{"formula": "C₆H₂₄Br₂N₄O₂", "sg": "P2₁/c, No. 14", "xc": "r2SCAN with spin–orbit coupling", "valence-band spin splitting [meV]": 0.00, "VB spin-splitting coefficient α [eV Å]": 0.00, "spin splitting ΔCB [meV]": 0.00, "spin-splitting coefficient αCB [eV Å]": 0.00}
{"formula": "ZnYKCl₆", "sg": "P3̄1c, No. 163", "xc": "r2SCAN with spin–orbit coupling", "valence-band spin splitting [meV]": 0.00, "VB spin-splitting coefficient α [eV Å]": 0.00, "spin splitting ΔCB [meV]": 0.00, "spin-splitting coefficient αCB [eV Å]": 0.00}
{"formula": "orthorhombic SrH₂", "xc": "r2SCAN with spin–orbit coupling", "valence-band spin splitting [meV]": 0.00, "VB spin-splitting coefficient α [eV Å]": 0.00, "spin splitting ΔCB [meV]": 0.00, "spin-splitting coefficient αCB [eV Å]": 0.00}
{"formula": "CsIO₃", "sg": "R3m, No. 160", "xc": "r2SCAN with spin–orbit coupling", "valence-band spin splitting [meV]": 26, "VB spin-splitting coefficient α [eV Å]": 0.25, "spin splitting ΔCB [meV]": 61, "spin-splitting coefficient αCB [eV Å]": 0.59}
{"formula": "Zn₅Se₄S", "sg": "R3m, No. 160", "xc": "r2SCAN with spin–orbit coupling", "valence-band spin splitting [meV]": 0.00, "spin splitting ΔCB [meV]": 0.00}
{"formula": "MoCa₃O₆", "sg": "R3̄, No. 148", "xc": "r2SCAN with spin–orbit coupling", "valence-band spin splitting [meV]": 0.00, "VB spin-splitting coefficient α [eV Å]": 0.00, "spin splitting ΔCB [meV]": 0.00, "spin-splitting coefficient αCB [eV Å]": 0.00}
{"formula": "Bi₂Rb₂O₅", "sg": "P1, No. 1", "xc": "r2SCAN with spin–orbit coupling", "valence-band spin splitting [meV]": 9, "spin splitting ΔCB [meV]": 35, "spin-splitting coefficient αCB [eV Å]": 0.25}
{"formula": "PdCaO₃", "sg": "Pnma, No. 62", "xc": "r2SCAN with spin–orbit coupling", "valence-band spin splitting [meV]": 0.00, "VB spin-splitting coefficient α [eV Å]": 0.00, "spin splitting ΔCB [meV]": 0.00, "spin-splitting coefficient αCB [eV Å]": 0.00}